Simulation summary

formula, space group, system, functional, remark, κ_lat at 300 K with the defects modeled as pure mass disorder [W/m·K]
4H-SiC, "P63mc, #186", "substitutional silver on the carbon site (Ag_C), 4H polytype, C(h) site, q = +3, no phonon-carrier scattering, defect concentration 1×10²⁰ cm⁻³, directionally averaged", HSE06 (partly with r2SCAN force constants) + T-matrix and Boltzmann transport, "the same calculation in r2SCAN missed its lab check on dopants that give free carriers; from a small supercell, whose images affect the defect strongly", 172